Calculated properties

compound  symmetry  system  method  remark  ω_max(Γ) [cm-1]
CSi₇  Pmm2  +1.2% uniaxial strain along [010]  DFT (PBEsol)  without LO-TO splitting  689
Na2HgBr2I2  P1  -  HSE03+SOC  without LO-TO splitting  173
NbPt₂S₆Se₂Ta  Cm  -4.5% biaxial strain in the (001) plane  rVV10  without LO-TO splitting  387
K₂CdZrO₄ (potassium cadmium zirconium oxide)  I4̄  -  r2SCAN+D3(BJ)-ATM  without LO-TO splitting  718
HgIn4As4Se  R3m  -  PET-MAD-S 1.6 (machine-learned potential)  without LO-TO splitting  225
O₆RuSrTe  P312  -2.4% uniaxial strain along [0001]  DFT (PBEsol)  without LO-TO splitting  666
intermetallic ZrGaAl₂  I4/mmm  -  HSE06 hybrid DFT  without LO-TO splitting  297
intermetallic SrAgIn  Imm2  -  HSE06 hybrid DFT  without LO-TO splitting  132